Calculated properties

Compound; Symmetry; Case; Method; Remark; Result
beta-Si3N4; P63/m; interstitial O next to interstitial O; r²SCAN; "O_i–O_i(-4) may not be converged; O_i–O_i can rearrange into a lower defect"; metastable trap level E_t − E_v (-4/-3) 2.37 eV
monoclinic HfO2; P21/c; F on O's site next to S on O's site; r²SCAN; a level of F_O–S_O may be missing; "metastable trap level E_t − E_v (+3/+4) -0.08 eV; metastable trap level E_t − E_v (+2/+3) 1.38 eV; metastable trap level E_t − E_v (+1/+2) 0.68 eV; metastable trap level E_t − E_v (0/+1) 4.55 eV; metastable trap level E_t − E_v (-1/0) 4.53 eV"
sapphire (Al2O3); -; F_O–H_i; r²SCAN; -; "metastable trap level E_t − E_v (+1/+2) 4.88 eV; metastable trap level E_t − E_v (0/+1) 3.23 eV; metastable trap level E_t − E_v (-2/-1) 6.49 eV"
monoclinic ZrO2; P21/c; N on O's site next to interstitial F; r²SCAN; "N_O–F_i(0) can rearrange into a lower defect; N_O–F_i can rearrange into a lower defect"; "metastable trap level E_t − E_v (0/+1) 0.12 eV; metastable trap level E_t − E_v (-1/0) 2.08 eV"
HfZrO4; Pc; Al on Hf's site next to Al on Hf's site, an ordered alloy; HSE; -; "metastable trap level E_t − E_v (-2/-1) 1.37 eV; metastable trap depth E_c − E_t (-2/-1) 4.22 eV"
monoclinic Ga2O3; -; Ca_Ga–v_O; r²SCAN; -; "metastable trap level E_t − E_v (0/+1) 2.54 eV; metastable trap level E_t − E_v (-1/0) 1.66 eV"
4H-SiC; P63mc; P on Si's site next to interstitial H; r²SCAN; -; "metastable trap level E_t − E_v (+1/+2) 1.31 eV; metastable trap level E_t − E_v (0/+1) 0.56 eV"
alpha-quartz GeO2; P3121; Hf on Ge's site next to interstitial H; HSE; -; "metastable trap level E_t − E_v (0/+1) 5.37 eV; metastable trap depth E_c − E_t (0/+1) 0.10 eV"